When PdHg (101) (P4/mmm)/Ag2SO4 (001) (Fddd) is calculated with r2SCAN+rVV10 with HSE06 band edges (remark: this method failed a lab check: a barrier's change between two metals on one substrate), the barrier height ΦBn is 1.45 eV and the barrier height ΦBp is 1.71 eV. When the NbB (010) (Cmcm)/BiO2 (001) (C2/c) interface is calculated with r2SCAN+rVV10 (remark: this method failed a lab check: work of separation), the ideal work of separation (W_sep) is 4.97 J/m². When the Y2SiO5 (10-1) (C2/c)/CuI (10-10) (P63mc) interface is calculated with r2SCAN+rVV10, the ideal work of separation (W_sep) is 0.49 J/m², the shortest interatomic distance across the interface is 1.97 angstrom and the interface dipole (ID) is -0.71 eV. When the Pd7Se4 (100) (P21212)/La2Hf2O7 (110) (Fd-3m) interface is calculated with r2SCAN+rVV10 (remark: this method failed a lab check: work of separation), the ideal work of separation (W_sep) is 0.79 J/m². When Pn-3m SiC2N4(110) on Fd-3m Ge(110) is calculated with r2SCAN+rVV10, the ideal work of separation (W_sep) is 1.23 J/m², the shortest interatomic distance across the interface is 1.93 angstrom and the interface dipole (ID) is 0.98 eV. When Cu2WS4 on WTe2 is calculated with r2SCAN+rVV10 with HSE06 band edges, the conduction-band offset (Cu2WS4 minus WTe2) is -0.206 eV. We ran r2SCAN+rVV10 on the GeTe (100) (Fm-3m)/ZnS (110) (F-43m) interface and found that its ideal work of separation (W_sep) is 0.36 J/m², its shortest interatomic distance across the interface is 2.48 angstrom and its interface dipole (ID) is -0.65 eV. We ran r2SCAN+rVV10 with HSE06 band edges on IrO2 (101) (P42/mnm)/InPS4 (100) (I-4) (remark: this method failed a lab check: a barrier's change between two metals on one substrate) and found that its barrier height ΦBn is 2.40 eV and its barrier height ΦBp is 1.06 eV. When the Li3PO4 (100) (Pnma)/Cu2HgSiS4 (110) (Pmn21) interface is calculated with r2SCAN+rVV10, the ideal work of separation (W_sep) is 0.31 J/m², the shortest interatomic distance across the interface is 2.57 angstrom and the interface dipole (ID) is -0.35 eV. When H interstitial at the Ag(110)/GaAs(110) interface (at a coverage of 2.2 × 10¹⁴ atoms cm⁻²) is calculated with HSE06 (remark: another sort of site lies lower; an idealized interface; the same calculation in r2SCAN failed its lab check on Si and Ge), the energy of the interstitial configuration in the interior of the GaAs layer, measured from the primary interface site is 1.65 eV, the energy at an interstitial site in the interface with respect to the main interfacial site is 0.00 eV, the relative energy of the impurity substituting for Ag at the interface, referenced to the main interface site is -0.13 eV and the interstitial site energy in the bulk-like region of Ag, referenced to the main interfacial site is 0.44 eV. When a-Dy2Ti2O7 on Ge7Sn is calculated with r2SCAN (remark: a learned potential made the glass; this method failed its lab check), the density of the dielectric is 6.159 g/cm^3 and the ion-clamped dielectric constant of the insulator is 4.341. We ran r2SCAN+rVV10 on the Au (111) (Fm-3m)/Cu2ZnSiS4 (110) (Pmn21) interface (remark: this method failed a lab check: work of separation) and found that its ideal work of separation (W_sep) is 0.72 J/m². When the CdS (110) (F-43m)/HgCdTe2 (100) (P-4m2) [zincblende (110)] heterointerface is calculated with r2SCAN+rVV10 with HSE06 band edges, the valence-band offset (CdS minus HgCdTe2) is -1.01 eV and the conduction-band offset (CdS minus HgCdTe2) is 0.67 eV. When P42/nmc HfO2(101) on R-3m B6As(01-12) is calculated with r2SCAN+rVV10 with HSE06 band edges, the valence-band offset (HfO2 minus B6As) is -2.70 eV and the conduction-band offset (HfO2 minus B6As) is 0.21 eV. We ran r2SCAN+rVV10 on the Ni2Ge (001) (Pnma)/Ca4P2O (110) (I4/mmm) interface and found that its shortest interatomic distance across the interface is 2.01 angstrom and its interface dipole (ID) is 3.02 eV. We ran r2SCAN+rVV10 with HSE06 band edges on LaTe (100) (Fm-3m)/SrAgP (10-12) (P63/mmc) (remark: this method failed a lab check: a barrier's change between two metals on one substrate) and found that its barrier height ΦBn is 0.61 eV and its barrier height ΦBp is 0.34 eV. When the LaAlxY1−xO3 (x = 0.5)/BaHfxTi1−xO3 (x = 0.25) heterojunction on a (001) BaHf0.25Ti0.75O3 substrate is calculated with a dielectric-dependent hybrid + SOC (remark: this method failed a lab check: barrier for electrons), the conduction-band offset (BaHf0.25Ti0.75O3 minus LaAl0.5Y0.5O3) is -3.208 eV. When Rh(111) on LiYF4(112) (scheelite structure) is calculated with r2SCAN+rVV10 (remark: this method failed a lab check: a work of adhesion's change between two substrates), the separation work is 0.58 J/m², the min(W_sep, 2γ_metal) is 0.58 J/m² and the equilibrium contact angle is 141 °. We ran r2SCAN+rVV10 on the ErMg (100) (Pm-3m)/RbNdO2 (10-14) (R-3m) interface and found that its shortest interatomic distance across the interface is 2.16 angstrom and its interface dipole (ID) is 2.76 eV. We ran r2SCAN on a CoSn2/ZnO (000-1) Schottky junction and found that its energy per unit interface area is 0.79 J/m². When the β-(AlxGa1−x)2O3 (x = 0.125)/β-Ga2O3 heterojunction on a (010) β-Al0.25Ga1.75O3 substrate is calculated with a dielectric-dependent hybrid + SOC, the conduction-band offset (β-Ga2O3 minus β-Al0.25Ga1.75O3) is -0.234 eV, the calculated bandgap of β-Al0.25Ga1.75O3 is 5.310 eV and the calculated bandgap of β-Ga2O3 is 5.107 eV. When Li (110)/rock salt-structured HfC (001) is calculated with r2SCAN+rVV10, the separation work is 1.61 J/m², the min(W_sep, 2γ_metal) is 1.10 J/m², the equilibrium contact angle is 0 ° and the interface distance d_int is 1.98 angstrom. When amorphous Zr0.6Si0.4O1.22N0.52 on GaN is calculated with dielectric-dependent PBE0 (remark: a learned potential made the glass), the calculated gate dielectric bandgap is 4.945 eV. When a largely disordered Ti3Tl/a-ZrO2 gate stack, interfacial oxygen 7 nm⁻² is calculated with r2SCAN (remark: a learned potential made the glass), the vacuum work function of the electrode cleaved from the insulator is 3.957 eV. When a-HfO2 on GaN (0001) is calculated with r2SCAN with dielectric-dependent hybrid r2SCAN band edges (remark: a learned potential made the glass; this method failed its lab check), the hole barrier height is 0.92 eV and the internal photoemission barrier is 5.37 eV. Experiment gives the interface of GaN with HfO2 a valence band offset of 0.5 eV (GaN's edge is the higher, ALD HfO2, XPS). We ran r2SCAN on Gd3Si5 on Si(001), with segregated La and found that its energy per unit interface area is 0.56 J/m². When the In0.375Ga0.625As0.5625Sb0.4375/InAs1−xSbx (x = 0.1875) heterojunction on a (001) InAs0.8125P0.1875 substrate is calculated with HSE06 + SOC, the conduction-band offset (InAs0.8125Sb0.1875 minus In0.375Ga0.625As0.5625Sb0.4375) is -0.316 eV, the valence-band offset (In0.375Ga0.625As0.5625Sb0.4375 minus InAs0.8125Sb0.1875) is 0.100 eV, the calculated bandgap of In0.375Ga0.625As0.5625Sb0.4375 is 0.329 eV and the calculated bandgap of InAs0.8125Sb0.1875 is 0.112 eV. We ran r2SCAN+rVV10 with HSE06 band edges on a PdS2/ZrSe2 van der Waals heterostructure and found that its conduction-band offset (PdS2 minus ZrSe2) is 0.884 eV. When a Ti3SiC2/Si (001) Schottky junction is calculated with r2SCAN, the energy per unit interface area is 1.28 J/m². When P63/mmc MoTe2(0001) on Amm2 La4O4Se3(110) is calculated with r2SCAN+rVV10 with HSE06 band edges, the valence-band offset (MoTe2 minus La4O4Se3) is -0.19 eV and the conduction-band offset (MoTe2 minus La4O4Se3) is -1.21 eV. We ran r2SCAN+rVV10 on the Ca2PI (10-14) (R-3m)/TiPtSn (100) (F-43m) interface and found that its ideal work of separation (W_sep) is 1.58 J/m², its shortest interatomic distance across the interface is 2.59 angstrom and its interface dipole (ID) is -1.80 eV. When the NaH (100) (Fm-3m)/SrTe (100) (Fm-3m) interface is calculated with r2SCAN+rVV10, the ideal work of separation (W_sep) is 0.41 J/m², the shortest interatomic distance across the interface is 2.63 angstrom and the interface dipole (ID) is -0.66 eV.